Formula  System  Functional  Remark  Result
hydroxylated α-Al2O3(0001), with 15.3 bridging OH per nm²  surface Al atom (bonded to 5 O, and to F of the adsorbate; 0.9 Å below the adsorbate-free surface's top heavy atom) beside reacted PF5 (split into F4HOP (with OH from the slab, with no bond to the surface) and F (on Al)), coverage 0.73 per nm²  PBEsol ΔSCF on r²SCAN+rVV10 geometries  its lab check passed, but had no case like this; other products may be lower  Al 2p3/2 binding energy shift relative to the substrate peak 0.14 eV
clean RuAl(110) slab  surface Al atom (bonded to 6 Ru and 3 Al, and to F of the adsorbate; level with the adsorbate-free surface's top heavy atom) beside reacted HF (split into F (on Al and Ru) and H (on Ru)), 1.00 nm⁻² coverage  PBEsol ΔSCF on r²SCAN+rVV10 geometries  its lab check passed, but had no case like this; other products may be lower  Al 2p3/2 binding energy shift relative to the substrate peak 0.93 eV
NH2/H-terminated AlN(10-10) (one NH2 on each top-layer Al, one H on each top-layer N)  Al atom (in AlBr2; bonded to 2 Br, and to 3 N of the surface) of the adsorbed product of the step N-H* + AlBr3 → N-AlBr2* + HBr, 1.08 nm⁻² coverage  r²SCAN ΔSCF on r²SCAN+rVV10 geometries  not checked against measurements; the product may have lower forms  Al 2p3/2 BE shift from Al with 3 bonded Br neighbors in AlBr3 vapor -3.62 eV; Al 2p3/2 initial-state shift vs. Al bound to 3 Br in AlBr3(g) -2.42 eV; final-state contribution to the Al 2p3/2 core-level shift relative to Al bonded to 3 Br in gas-phase AlBr3 -1.20 eV
bare NiAl(110)  surface Al atom (bonded to 6 Ni and 4 Al, and to C of the adsorbate; level with the adsorbate-free surface's top heavy atom) beside reacted InMe3 (split into C2H6In (on Al and Ni) and CH3 (on Al and Ni)), coverage 1.08 per nm²  RPBE ΔSCF on r²SCAN+rVV10 geometries  its lab check passed, but had no case like this; other products may be lower  Al 2p3/2 binding energy shift relative to the substrate peak 0.24 eV